First-principles data

1. gas-phase reaction As(OH)3 → As(OH)2 + OH: CCSD(T)//PBE0-D3(BJ) (remark: not checked against measurements) bond strength as the dissociation enthalpy at T = 298 K 381.2 kJ/mol
2. gas-phase reaction TaCl2(NMe2)3 → TaCl(NMe2)3 + Cl: CCSD(T)//PBE0-D3(BJ) bond strength as the dissociation enthalpy at T = 298 K 408.8 kJ/mol
3. the gas-phase reaction Cu(nacnac)(N2) → Cu(nacnac) + N2, nacnac: N,N'-dimethyl-2,4-pentanediiminato: r2SCAN-D4//PBE0-D3(BJ) (remark: this method missed its lab check) bond strength as the dissociation enthalpy at T = 298 K 93.1 kJ/mol
4. gas-phase reaction MgCp(CF3) → MgCp + CF3: r2SCAN-D4//PBE0-D3(BJ) (remark: not checked against measurements) bond strength as the dissociation enthalpy at T = 298 K 260.5 kJ/mol
5. gas-phase reaction Ru(iPr-amd)3 → Ru(iPr-amd)2 + iPr-amd, iPr-amd: N,N'-diisopropylacetamidinato: ωB97M(2)//PBE0-D3(BJ) (remark: not checked against measurements) bond strength as the dissociation enthalpy at T = 298 K 329.6 kJ/mol
6. gas-phase reaction Zr(NMe2)3(OPh) → Zr(NMe2)3 + OPh: ωB97M(2)//PBE0-D3(BJ) (remark: not checked against measurements) bond strength as the dissociation enthalpy at T = 298 K 430.0 kJ/mol
7. gas-phase reaction HfF2Cl2 → HfFCl2 + F: PBE0-D3(BJ) (remark: not checked against measurements) bond strength as the dissociation enthalpy at T = 298 K 646.1 kJ/mol, reaction entropy at 298 K and 1 bar 142 J/(mol K)
8. gas-phase reaction TaCl4(Me-amd) → TaCl3(Me-amd) + Cl, Me-amd: N,N'-dimethylacetamidinato: PBE0-D3(BJ) bond strength as the dissociation enthalpy at T = 298 K 376.1 kJ/mol, reaction entropy at 298 K and 1 bar 138 J/(mol K)